DFT results

Crystal & Symmetry & Theory & Elastic shear modulus [GPa] & Young's modulus E [GPa] \\
\hline
hexagonal TiCoAs & No. 189 & DFT-r2SCAN & 97 & 247 \\
cubic Ti13Pt19N6 & No. 221 & DFT-r2SCAN & 99 & 262 \\
MnV2F12 & R-3 & r²SCAN+U+rVV10 & 15 & 37 \\
orthorhombic YHf2WRe5 & No. 63 & DFT-r2SCAN & 74 & 200 \\
orthorhombic Nb2CoSi2 & No. 71 & DFT-r2SCAN & 137 & 340 \\
La2Hf2O5S2 & I4/mmm & DFT-r2SCAN & 57 & 150 \\
tetragonal Bi2ScO4I & No. 123 & r²SCAN+rVV10 & 44 & 111 \\
orthorhombic Ba2Pd5Ge4 & No. 64 & DFT-r2SCAN & 33 & 87 \\
trigonal Cs2Sc6S9 & No. 162 & DFT-r2SCAN & 30 & 75 \\
orthorhombic Pd5In2Ge & No. 55 & DFT-r2SCAN & 41 & 111 \\
cubic MgZr3N & No. 221 & DFT-r2SCAN & 70 & 179 \\
rhombohedral Sc3V13C14 & No. 155 & DFT-r2SCAN & 173 & 416 \\